formula; system; functional; remark; log10(net TOF / s⁻¹) at 150 °C, without competing reactions; log10(net TOF / s⁻¹) at 250 °C, without competing reactions; log10(net TOF / s⁻¹) at 350 °C, without competing reactions
amorphous SiO2 with 4.1 OH per nm²; "reaction W(CO)6 → W(CO)5* + CO at a full inhibitor layer of (dimethylamino)trimethylsilane (bound by SiMe3(NMe2) + H* → SiC3H9* + C2H7N; 2.8 per nm²), 1.45 nm² cell, gas at 10 Pa"; transition-state theory on HSE06-D3(BJ)//r2SCAN+rVV10; "not checked against measurements; an unconfirmed saddle; one patch of a glass that a learned potential made; the slab has a lower form; with estimated vibrations"; -20.4; -16.6; -14.0